First-principles data

Crystal  Case  Theory  Remark  Most negative segregation energy from an interstitial site in bulk NiSi2 (negative if segregation is favoured) [eV]
O atom in an interstitial site at the Σ11 (113) symmetric tilt grain boundary with tilt axis [1-10] in fluorite NiSi2  solute coverage of one atom per 0.72 nm²  r2SCAN meta-GGA  not checked against measurements  -1.76
interstitial H at the coincidence interface of Si-terminated NiSi2(111) with Ti-terminated TiN(111)  one solute atom per 0.88 nm², matched at 7:12 surface cells, rotated by 10.9°, TiN strained by -2.8% and -2.8%  r2SCAN meta-GGA  not checked against measurements; an idealized interface, with no sites tried inside the TiN  -2.06
interstitial F at the metastable form of the coincidence interface of Si-terminated NiSi2(111) with O-terminated α-quartz SiO2(0001)  solute coverage 1 atom per 0.88 nm², 7:4 coincidence cell, 19.1° rotation, SiO2 strained 2.4% and 2.4%  r2SCAN meta-GGA  not checked against measurements; an idealized interface, with no sites tried inside the SiO2; the partner has distorted; the clean interface may be only metastable  -4.01
N (interstitial) at the NiSi2/3C-SiC coincidence interface ((111)∥(111), both Si-terminated)  solute coverage 1 atom per 1.13 nm², 9:13 coincidence cell, 13.9° rotation, SiC strained 2.9% and 2.9%  r2SCAN meta-GGA  not checked against measurements; an idealized interface, with no sites tried inside the SiC  -1.96